DFT results

crystal, case, functional, remark, result
O interstitial near the amorphous HfO2/amorphous In2O3 interface, "1.7 Å into the amorphous HfO2 from interface 2, bonded to 2 In + 1 O at charge +2, bonded to 2 Hf + 1 In at charge -2", hybrid DFT (HSE06), one site in one model; the defect moves or rebonds away from this site; this method missed its lab check, "Fermi-contact term A_iso for O-17, atom of highest spin density, q = -1 -66.1 MHz"
interstitial O near the interface of amorphous HfO2 on amorphous Al2O3, "5.1 Å into the amorphous Al2O3 from interface 2, bonded to 2 O at charge +2, bonded to 3 Al at charge -2", hybrid DFT (HSE06), one site in one model; its depth differs with its charge; this method missed its lab check, "Fermi-contact term A_iso for O-17, atom of highest spin density, q = +1 -45.7 MHz"
interstitial O near the interface of amorphous Al2O3 on amorphous SiO2, "0.7 Å into the amorphous SiO2 from interface 2, bonded to 1 Al + 1 Si at charge +1, bonded to 1 Al + 1 Si at charge -2", hybrid DFT (HSE06), one site in one model; the defect moves or rebonds away from this site; this method missed its lab check, "Fermi-contact term A_iso for O-17, atom of highest spin density, q = +1 -47.7 MHz"
interstitial O near the orthorhombic Hf0.5Zr0.5O2(100)/amorphous Al2O3 interface, "4.7 Å into the orthorhombic Hf0.5Zr0.5O2 from interface 2, bonded to 1 Hf + 2 Zr at charge 0, bonded to 2 Hf + 2 Zr at charge -2", hybrid DFT (HSE06), one site in one model; the defect moves or rebonds away from this site; its depth differs with its charge; this method missed its lab check, "Fermi-contact term A_iso for O-17, atom of highest spin density, q = -1 -66.7 MHz"
interstitial O near the orthorhombic Hf0.5Zr0.5O2(100)/amorphous SiO2 interface, "0.4 Å into the orthorhombic Hf0.5Zr0.5O2 from interface 1, bonded to 1 Hf + 2 O at charge +2, bonded to 1 Hf + 1 Si + 1 Zr at charge -2", hybrid DFT (HSE06), one site in one model; its depth differs with its charge; this method missed its lab check, "Fermi-contact term A_iso for O-17, atom of highest spin density, q = +1 -48.9 MHz"
Zn on Si's site near the interface of amorphous SiO2 on amorphous InGaZnO4, "2.1 Å into the amorphous SiO2 from interface 2, at a site bonded to 4 O", hybrid DFT (HSE06), one site in one model; this method missed its lab check, "Fermi-contact term A_iso for O-17, atom of highest spin density, q = +1 -48.7 MHz"
Zn on Al's site near the interface of amorphous Al2O3 on amorphous InGa3Zn2O8, "2.0 Å into the amorphous Al2O3 from interface 2, at a site bonded to 4 O", hybrid DFT (HSE06), one site in one model; this method missed its lab check, "Fermi-contact term A_iso for O-17, atom of highest spin density, q = 0 -55.8 MHz"
In substituting for Hf near the a-HfO2/a-InGaZn4O7 interface, "layer: amorphous HfO2, distance from interface 2: 1.1 Å, bonded atoms: 6 O", hybrid DFT (HSE06), one site in one model; this method missed its lab check, "Fermi-contact term A_iso for O-17, atom of highest spin density, q = 0 -64.0 MHz"
O dangling bond (backed by one Si) near the interface of SiO2 on 3C-SiC(001), 3.6 angstroms inside the SiO2 (amorphous) from interface 1, hybrid DFT (HSE06), one site in one model; this method missed its lab check, "Fermi-contact term A_iso for O-17, atom of highest spin density, q = 0 -34.0 MHz"
Zn substituting for Al near the a-Al2O3/a-In3GaZn2O8 interface, "layer: amorphous Al2O3, distance from interface 1: 1.3 Å, bonded atoms: 4 O", hybrid DFT (HSE06), one site in one model; this method missed its lab check, "Fermi-contact term A_iso for O-17, atom of highest spin density, q = 0 -38.5 MHz"